Computed values

compound & space group & case & method & remark & result \\
\hline
trigonal PtSSe & No. 164 & two-dimensional crystal, N = 2 layers & rVV10 & doubtful & electron affinity 5.54 eV \\
BaCuCrTe3 & P21/m & (010) surface, 6.3 Å film & r2SCAN meta-GGA & - & largest spin moment on one atom 3.595 μB \\
NbRhCuIn & F-43m & (110) surface, 4.4 Å film & PET-OMat-S (machine-learned potential) & - & surface energy 1.37 J/m2 \\
tetragonal Ca₂Zn₄Ga₃Si (calcium zinc gallium silicide) & No. 115 & point defect Al_Zn (site 3 of 3), site fraction 1/12 & DFT-LDA & doubtful: it includes the strain energy of another functional's geometry & substitution energy -0.01 eV \\
trigonal MgCd₂Se₂Te & No. 156 & - & rMS-RPBEl & doubtful: it includes the strain energy of another functional's geometry & energy of formation -0.74 eV/atom \\
orthorhombic intermetallic AgCuAu₂Sn₂ & No. 71 & - & rev-vdW-DF2 & doubtful: it relaxed to a cell whose proportions differ from the given one's by over 8% & density of states within about 0.2 eV of the Fermi level 0.347 states/eV per atom \\
rhombohedral PtTe (platinum telluride) & No. 166 & point defect Se_Te, site fraction 1/26 & r2SCAN meta-GGA & - & density of states within about 0.4 eV of the Fermi level 0.420 states/eV per atom \\
CrPt2Al & P4/mmm & Ga substituting for Al, 25% Ga & HSE06 hybrid DFT & - & density of states within about 0.4 eV of the Fermi level 0.344 states/eV per atom; spin polarisation near the Fermi level 34.56 %; net spin moment of the cell 16.94 μB; largest spin moment on one atom 3.747 μB \\
orthorhombic SrCu₂O₃ (strontium copper oxide) & No. 65 & point defect Li_Cu, site fraction 1/12 & r2SCAN+SOC & - & density of states within about 0.4 eV of the Fermi level 0.289 states/eV per atom \\
Si & Ia-3 & Ni substituting for Si, 1 in 64 & PBEsol+DMFT & - & largest lasting moment of a d shell in the paramagnet 0.068 μB; largest instantaneous moment of a d shell 0.956 μB \\
orthorhombic intermetallic Ir₂₉PtAl₆ & No. 65 & - & r2SCAN meta-GGA & - & density of states within about 0.4 eV of the Fermi level 0.815 states/eV per atom \\
La2NiPtO6 & P21/c & (010) surface, 5.7 Å film & r2SCAN meta-GGA & - & largest spin moment on one atom 0.795 μB \\
hexagonal intermetallic Sc₃Pt₂Sn₃ & No. 189 & - & DFT (PBEsol) & without LO-TO splitting & top optical phonon 239 cm-1 \\
orthorhombic HC₂N₃ & No. 36 & (110) facet, 3.9 Å thick layer & HSE06 hybrid DFT & - & theoretical band gap 4.01 eV \\
orthorhombic intermetallic AgAl & No. 59 & neutral point defect V_Al, periodic cell with 32 atoms & v2-sregTM & - & density of states within about 0.4 eV of the Fermi level 0.273 states/eV per atom \\
monoclinic CsIn₅S₈ (cesium indium sulfide) & No. 12 & point defect Cl_S (site 3 of 4), with 6.25% chlorine & HSE06 hybrid DFT & - & theoretical widest gap near the Fermi level 2.058 eV; theoretical gap between filled and empty levels 0.000 eV \\